Computed values

Crystal; System; Method; Remark; Length of the new O-Si bond in the product [Å]
amorphous SiO2 with 4.1 OH per nm²; "reaction C6H4N3* + H* → benzotriazole at a full inhibitor layer of benzotriazole (bound by benzotriazole + OH* → C6H4N3* + H2O; 2.1 per nm²), 1.45 nm² cell"; r²SCAN+rVV10; "one patch of a glass that a learned potential made; the slab has a lower form"; 1.67
F/NH-terminated amorphous Si₃N₄ (4.3 F nm⁻², 4.3 NH nm⁻²); reaction RuO4 → RuO4* (in which the surface's N-Si bond parts), cell footprint 1.16 nm²; r²SCAN+rVV10; "its edge-sharing tetrahedra may be unusually reactive; one patch of a glass that a learned potential made; the slab has a lower form"; 1.66
H/Si(100)-(2×1) at one H per dimer atom; reaction Si-H* + EtOH → Si-OEt* + H2 (EtOH = ethanol), cell footprint 1.18 nm²; r²SCAN+rVV10; -; 1.65